Task: estimate the r2SCAN+rVV10 result for the reaction O-H* + Hf(MeCp)2Me(OMe) → O-Hf(MeCp)2(OMe)* + CH4 (Hf(MeCp)2Me(OMe) = methoxo(methyl)bis(methylcyclopentadienyl)hafnium) on dried a-SiO2 with strained, exposed Si sites and 1.4 free OH/nm² (supercell area of 1.45 nm²) (remark: one patch of a glass that a learned potential made; the slab has a lower form).
Answer: H–C separation at the saddle point for the bond that forms 1.60 angstrom, Hf–O separation at the saddle point for the bond that forms 2.39 angstrom, dTS(O–H) of the bond cleaved in the reaction 1.04 angstrom, dTS(Hf–C) of the bond cleaved in the reaction 2.50 angstrom and lower limit on the imaginary-mode wavenumber at the TS 197 cm-1

Task: estimate the r2SCAN+rVV10 result for the reaction C3H8N* + H2O → NMe3 + OH* at a full inhibitor layer of trimethylamine (bound by NMe3 → C3H8N* + ½ H2; 3.2 per nm²) on clean Ru(0001) (supercell area of 1.57 nm²).
Answer: H–C separation at the saddle point for the bond that forms 1.42 angstrom, dTS(O–H) of the bond cleaved in the reaction 1.29 angstrom, shorter of the two scissile carbon–ruthenium bond distances at the transition state 2.39 angstrom, carbon–ruthenium distance in the transition state for the longer of the two such bonds broken in the reaction 3.53 angstrom, dTS(N–Ru) of the bond cleaved in the reaction 2.26 angstrom and lower limit on the imaginary-mode wavenumber at the TS 1410 cm-1

Task: estimate the r2SCAN+rVV10 result for the reaction C2F3O* + H2O → C2HF3O + OH* at a full inhibitor layer of CF3COOH (bound by CF3COOH → C2OF3* + O* + ½ H2; 3.4 per nm²) on clean W(110) (supercell area of 1.48 nm²).
Answer: H–C separation at the saddle point for the bond that forms 1.48 angstrom, dTS(O–H) of the bond cleaved in the reaction 1.16 angstrom, smallest of the 3 scissile oxygen–tungsten bond distances at the transition state 2.14 angstrom, longest oxygen–tungsten distance in the transition state among the 3 such bonds broken in the reaction 2.26 angstrom, smallest of the 3 scissile carbon–tungsten bond distances at the transition state 2.20 angstrom and longest carbon–tungsten distance in the transition state among the 3 such bonds broken in the reaction 2.73 angstrom

Task: estimate the r2SCAN+rVV10 result for the reaction O-H* + Hf(MeCp)2Me(OMe) → O-Hf(MeCp)2(OMe)* + CH4 (Hf(MeCp)2Me(OMe) = methoxo(methyl)bis(methylcyclopentadienyl)hafnium) on Si(100)-(2×1), with one OH and one H on each dimer, and every OH on the same side of the row (1.18 nm² cell).
Answer: H–C separation at the saddle point for the bond that forms 1.64 angstrom, Hf–O separation at the saddle point for the bond that forms 2.34 angstrom, dTS(O–H) of the bond cleaved in the reaction 1.03 angstrom, dTS(Hf–C) of the bond cleaved in the reaction 2.47 angstrom and lower limit on the imaginary-mode wavenumber at the TS 80 cm-1

Q: What does r2SCAN+rVV10 give for the reaction Mo(C6H6)* + H2 → MoH(C6H6·H)* on a-TiO2 slab with 4.1 OH per nm² following Mo(C6H6)2 → Mo(C6H6)(ads) + C6H6(g) (supercell area of 1.46 nm²) (remark: one patch of a glass that a learned potential made; the precursor's own reaction is doubtful; the reference surface relaxed to a lower form)?
A: The H–C separation at the saddle point for the bond that forms is 1.34 angstrom, the Mo–H separation at the saddle point for the bond that forms is 1.75 angstrom, the transition-state distance of the cleaved H-H bond is 2.07 angstrom and the lower limit on the imaginary-mode wavenumber at the TS is 84 cm-1.

Task: estimate the r2SCAN+rVV10 result for the reaction O-H* + Mo(MeCp)(CO)2(NO) → O-Mo(CO)2(NO)* + MeCpH (Mo(MeCp)(CO)2(NO) = dicarbonyl(methylcyclopentadienyl)(nitrosyl)molybdenum) on a-MoO3 with 4.1 OH/nm² (Mo native oxide model) (supercell area of 1.46 nm²) (remark: one patch of a glass that a learned potential made).
Answer: H–C separation at the saddle point for the bond that forms 1.35 angstrom, Mo–O separation at the saddle point for the bond that forms 2.14 angstrom, dTS(O–H) of the bond cleaved in the reaction 1.26 angstrom and lower limit on the imaginary-mode wavenumber at the TS 1123 cm-1

Task: estimate the r2SCAN+rVV10 result for the reaction C4H3S* + H2 → thiophene + H* at a full inhibitor layer of thiophene (bound by thiophene → C4H3S* + ½ H2; 4.7 per nm²) on clean Cu(111) (supercell area of 1.48 nm²).
Answer: H–C separation at the saddle point for the bond that forms 1.58 angstrom, transition-state distance of the cleaved H-H bond 1.02 angstrom, shorter of the two scissile carbon–copper bond distances at the transition state 2.14 angstrom, carbon–copper distance in the transition state for the longer of the two such bonds broken in the reaction 2.19 angstrom, dTS(S–Cu) of the bond cleaved in the reaction 2.86 angstrom and lower limit on the imaginary-mode wavenumber at the TS 1034 cm-1

Q: What does r2SCAN+rVV10 give for the reaction C4H7O* + H2 → C4H8O + H* at a full inhibitor layer of butanoic acid (bound by nPrCOOH → C4H7O* + O* + ½ H2; 3.9 per nm²) on clean Mo(110) (supercell area of 1.54 nm²) (remark: the top comes before the co-reactant splits)?
A: The H–C separation at the saddle point for the bond that forms is 1.65 angstrom, the transition-state distance of the cleaved H-H bond is 1.02 angstrom and the lower limit on the imaginary-mode wavenumber at the TS is 663 cm-1.